[DFT-r2SCAN] AcSbTe in P4/nmm: ΔEf = -1.48 eV atom⁻¹
[r²SCAN+rVV10] Na₅AuBi₂ in Pmm2: ΔEf = -0.41 eV atom⁻¹
[DFT-r2SCAN] Zr₄GeSb₇ in Pm: ΔEf = -0.64 eV atom⁻¹
[r²SCAN+U] In₃PO₄ in R3: ΔEf = -1.63 eV atom⁻¹
[DFT-r2SCAN] Pb(OH)3 in P1: ΔEf = -1.05 eV atom⁻¹
[r²SCAN+U] Li₂Mn₂O₅ in C2/m: ΔEf = -2.02 eV atom⁻¹
[DFT-r2SCAN] HfSiS in Pnma: ΔEf = -0.86 eV atom⁻¹
[r²SCAN+U] Li₃Ni₂RuO₆ in C2/m: ΔEf = -1.67 eV atom⁻¹